compound	space group	system	method	remark	result
HfO$_{4}$Zr	No. 7	F on the O site, on the O site with 1 Hf + 2 Zr neighbours at a mean 2.11 Å, net spin 1 μB at charge 0 and 0 μB at charge -1	DFT-HSE06	a lower electronic state was found; such barriers missed their lab check, and real ones can be far lower	classical activation energy for electron capture at charge 0, from the CC diagram 0.16 eV; Marcus barrier for electron capture in charge state 0 0.13 eV
α-Al2O3	R-3c	Sc on Al's site, net spin 1 μB at charge +1 and 0 μB at charge 0	DD-r2SCAN	from an extrapolated curve; such barriers missed their lab check, and real ones can be far lower	classical hole capture barrier at charge 0 from the configuration coordinate diagram 0.04 eV; Marcus-theory energy barrier to hole capture, initial charge 0 0.05 eV
4H-CSi	No. 186	complex formed by Sc on the Si site and a Si monovacancy, on the quasi-cubic site of Si and the quasi-cubic site of Si, net spin 2 μB at charge -1 and 3 μB at charge -2, in a metastable form at charge -2	DFT-r2SCAN	the same atoms are lower as another defect; the spin is unsure; a lower electronic state was found; the pair isn't bound at some charges; the carrier changes its orbital on the way; one vibration describes it poorly; such barriers missed their lab check, and real ones can be far lower	classical activation energy for electron capture at charge -1, from the CC diagram 0.05 eV
GaN	-	complex formed by S on the N site and a Ga monovacancy, net spin 2 μB at charge 0 and 1 μB at charge -1	DD-r2SCAN	from an extrapolated curve; such barriers missed their lab check, and real ones can be far lower	classical activation energy for electron capture at charge 0, from the CC diagram 0.54 eV; classical hole capture barrier at charge -1 from the configuration coordinate diagram 0.66 eV
AlN	-	complex formed by Mg on the Al site and an Al monovacancy, net spin 2 μB at charge +2 and 1 μB at charge +1, in a metastable form at charge +1	HISS	the same atoms are lower as another defect; one charge is never the lowest (negative U); from an extrapolated curve; such barriers missed their lab check, and real ones can be far lower	classical hole capture barrier at charge +1 from the configuration coordinate diagram 0.07 eV; Marcus-theory energy barrier to hole capture, initial charge +1 0.06 eV
bixbyite O$_{3}$Sc$_{2}$	-	N on the O site, net spin 2 μB at charge +3 and 1 μB at charge +2	DD-r2SCAN	one charge is never the lowest (negative U); from an extrapolated curve; such barriers missed their lab check, and real ones can be far lower	classical hole capture barrier at charge +2 from the configuration coordinate diagram 0.01 eV
diamond cubic Si	Fd-3m	interstitial Si, net spin 0 μB at charge +2 and 1 μB at charge +1	DD-r2SCAN	one charge is never the lowest (negative U); such barriers missed their lab check, and real ones can be far lower	classical hole capture barrier at charge +1 from the configuration coordinate diagram 0.03 eV
β-N$_{4}$Si$_{3}$	No. 176	complex formed by O on the N site and interstitial H, on the N site with 3 Si neighbours at a mean 1.73 Å, net spin 0 μB at charge +2 and 1 μB at charge +1	DFT-HSE06	one charge is never the lowest (negative U); the pair isn't bound at some charges; the carrier changes its orbital on the way; such barriers missed their lab check, and real ones can be far lower	classical hole capture barrier at charge +1 from the configuration coordinate diagram 1.13 eV
bixbyite In$_{2}$O$_{3}$	-	complex formed by Ga on the In site and an In monovacancy, on the In site with 6 O neighbours at a mean 2.18 Å and the In site with 6 O neighbours at a mean 2.19 Å, net spin 1 μB at charge -2 and 0 μB at charge -3, in a metastable form at charge -2	DD-r2SCAN	one charge is never the lowest (negative U); such barriers missed their lab check, and real ones can be far lower	classical activation energy for electron capture at charge -2, from the CC diagram 0.00 eV; Marcus barrier for electron capture in charge state -2 0.00 eV
tetragonal SrTiO3	I4/mcm	Zn on Ti's site, net spin 0 μB at charge 0 and 1 μB at charge -1	DFT-HSE06	one charge is never the lowest (negative U); one vibration describes it poorly; depends on the cell's size; may include a distortion of the host itself; such barriers missed their lab check, and real ones can be far lower	classical hole capture barrier at charge -1 from the configuration coordinate diagram 0.42 eV
monoclinic HfO$_{2}$	-	interstitial W, net spin 1 μB at charge +3 and 0 μB at charge +2	DD-r2SCAN	such barriers missed their lab check, and real ones can be far lower	classical activation energy for electron capture at charge +3, from the CC diagram 1.38 eV; Marcus barrier for electron capture in charge state +3 1.13 eV
c-BN	-	C on the B site, net spin 1 μB at charge 0 and 0 μB at charge -1	DFT-r2SCAN	one charge is never the lowest (negative U); such barriers missed their lab check, and real ones can be far lower	classical activation energy for electron capture at charge 0, from the CC diagram 0.19 eV
cassiterite (O$_{2}$Sn)	-	N on the O site, net spin 0 μB at charge +5 and 1 μB at charge +4	DFT-r2SCAN	it has rearranged away from the named sites; the same atoms are lower as another defect; an unsure charge correction; one charge would lose its carrier to a band; the carrier changes its orbital on the way; from an extrapolated curve; such barriers missed their lab check, and real ones can be far lower	classical activation energy for electron capture at charge +5, from the CC diagram 0.13 eV; Marcus barrier for electron capture in charge state +5 0.19 eV; Marcus-theory energy barrier to hole capture, initial charge +4 0.67 eV
alpha-quartz O$_{2}$Si	-	complex formed by F on the O site and an O monovacancy, net spin 1 μB at charge 0 and 0 μB at charge -1, in a metastable form at charge -1	DD-r2SCAN	such barriers missed their lab check, and real ones can be far lower	classical activation energy for electron capture at charge 0, from the CC diagram 0.17 eV; Marcus barrier for electron capture in charge state 0 0.15 eV
sinoite (N$_{2}$OSi$_{2}$)	-	P on the Si site, net spin 0 μB at charge +1 and 1 μB at charge 0	HISS	one charge is never the lowest (negative U); the carrier changes its orbital on the way; from an extrapolated curve; such barriers missed their lab check, and real ones can be far lower	classical activation energy for electron capture at charge +1, from the CC diagram 0.17 eV; Marcus barrier for electron capture in charge state +1 0.18 eV; Marcus-theory energy barrier to hole capture, initial charge 0 1.00 eV
monoclinic O$_{2}$Zr	-	Ga on the Zr site, net spin 1 μB at charge 0 and 0 μB at charge -1	HISS	the same atoms are lower as another defect; the carrier changes its orbital on the way; the host also self-traps holes; from an extrapolated curve; such barriers missed their lab check, and real ones can be far lower	classical hole capture barrier at charge -1 from the configuration coordinate diagram 0.01 eV
zinc-blende GaAs	F-43m	Cl on As's site, net spin 1 μB at charge +1 and 0 μB at charge 0	HISS	one charge is never the lowest (negative U); one vibration describes it poorly; such barriers missed their lab check, and real ones can be far lower	classical activation energy for electron capture at charge +1, from the CC diagram 0.16 eV
β-Ga$_{2}$O$_{3}$	No. 12	Sr on the Ga site, on the Ga site with 6 O neighbours at a mean 2.00 Å, net spin 1 μB at charge +2 and 2 μB at charge +1	HISS	the same atoms are lower as another defect; the spin is unsure; may be a broken-symmetry spin state; the host also self-traps holes; such barriers missed their lab check, and real ones can be far lower	classical hole capture barrier at charge +1 from the configuration coordinate diagram 0.07 eV; Marcus-theory energy barrier to hole capture, initial charge +1 0.08 eV